Crystal, Symmetry, System, Method, Result
YMoN3, "Pmc21, #26", -, r2SCAN-L, hole mass (harmonic mean over directions) 1.159 m_e
LiAgIn2S4, "I-4, #82", -, r2SCAN+D3(BJ)-ATM, formation energy -0.91 eV per atom
Sc3AuIn2, "P4/mmm, #123", -, N12, formation energy -0.52 eV per atom
AgCuGa2S2Te2, C2, -, DFT (r2SCAN), hole mass (harmonic mean over directions) 0.250 m_e
GdY5Ag4Al2, "I4/mmm, #139", -, DFT (r2SCAN), net magnetic moment 0.61 μB per atom
FrLaO2, "P63/mmc, #194", -, hybrid DFT (HSE06), lowest optical phonon at the zone centre (negative if imaginary) 30.00 cm⁻¹
Mo10AlSn, "C2/m, #12", -, DFT (PBEsol), bulk modulus 243 GPa
Pb2Ga2O5, Ima2, -, MACE-MPA-0+D3(BJ) (machine-learned potential), volume 14.0 Å³ per atom
GaAl2P2Sb, "I-4m2, #119", "(001) biaxial strain, ε = +3%", DFT (r2SCAN), computed band gap 1.17 eV
KSbS, "P21/m, #11", -, DFT (PBEsol), computed smallest direct gap 0.479 eV
SrPdBi2O6, "R3, #146", -, AM05, computed smallest direct gap 1.043 eV
Ta4Cu3, P6/mmm, -, OFR2, density of states within about 0.4 eV of the Fermi level 0.808 states/eV per atom